Calculated properties

* ordered Sr0.5Ca0.5TiO3 (space group I-42m): rSCAN (remark: doubtful: it includes the strain energy of another functional's geometry) energy of mixing from CaTiO3 and SrTiO3 in the I4/mcm structure 7.868 meV/atom